First-principles data

r2SCAN meta-GGA run on Lu2Se3 (P21/m) finished: shortest distance from Lu to another atom = 2.670 Å